When NbMoTe4 (space group P-6m2) is calculated with rVV10 (remark: without LO-TO splitting), the highest Γ-point phonon frequency is 257 1/cm.